formula, symmetry, system, method, average outward displacement of the defect's nearest neighbors [Å], max. displacement of host atoms [Å]
SnGe3SSe3, R3m, "neutral Sn vacancy, 32-atom cell", r²SCAN, 0.004, 0.737
KZnBi, "P4/nmm, no. 129", "neutral Bi_{Zn}, 24-atom host supercell", r²SCAN, 0.204, 0.213
Y₂Tl₅In, "I4/mmm, no. 139", "neutral V_{In}, 32-atom host supercell", PBE, -0.046, 0.117
ordered Sc₀.₆Al₀.₄N, "C2/m, no. 12", "neutral V_{Sc} (site 2 of 2), 30-atom host supercell", r²SCAN, 0.090, 0.188
LiF₂H, "R3̄m, no. 166", "neutral V_{H}, biaxially strained by -2% in the (0001) plane (ordered-cell indices), supercell of 32 atoms", PBE, -0.120, 0.120
HfZrO4, P21/m, "neutral Hf-on-Zr antisite, 24-atom cell", PBEsol, -0.015, 0.017
ScAl₅N₆, "Cm, no. 8", "neutral V_{N} (site 2 of 6), 36-atom host supercell", PBEsol, -0.077, 0.135
monoclinic zirconia, -, "neutral V_{O} (3-fold site), 24-atom host supercell", PBE, -0.001, 0.089
Ta₂NbC₃, "P3̄m1, no. 164", "neutral V_{C} (next to 6 Ta), 24-atom host supercell", r²SCAN, 0.021, 0.040
InAlPAs, "P3m1, no. 156", "neutral V_{P}, 36-atom host supercell", PBEsol, -0.190, 1.044
ordered Sn₀.₁₂₅Si₀.₃₇₅Ge₀.₅, "Amm2, no. 38", "neutral V_{Sn}, 32-atom host supercell", PBE, -0.323, 0.597
beta-strontium disilicide, -, "neutral V_{Si}, 30-atom host supercell", PBE, 0.066, 0.125
D0a NbNi₃, -, "neutral V_{Ni} (site 2 of 2), 32-atom host supercell", PBEsol, -0.022, 0.091
BaTiO3, Pmm2, "neutral Ti vacancy, under +1.5% of biaxial strain in the (100) plane, 30-atom cell", PBEsol, 0.203, 0.381
Mg₃Cd₅Se₂Te₆, "R3m, no. 160", "neutral V_{Cd} (site 5 of 5), 48-atom host supercell", LDA, -0.077, 0.218
Ti2NbAl9, C2/m, "neutral Al vacancy (site 5 of 5), 36-atom cell", PBEsol, -0.034, 0.106